Crystal  Case  Method  Remark  Isotropic ¹⁷⁵Lu hyperfine coupling a [MHz]  Axial ¹⁷⁵Lu hyperfine coupling b (A∥ = a + 2b) [MHz]
baddeleyite-type hafnium dioxide  In-Lu pair (In_Hf–Lu_Hf), charge -1, spin 1/2, about C1 symmetry, nucleus: Lu with 7 O at 2.15 to 2.30 Å, part of the defect, 2.23 Å from the atom with the most spin  r²SCAN on HSE06 geometries  this charge is never the stable one; the isotropic part lacks core polarization  -24.7  2.28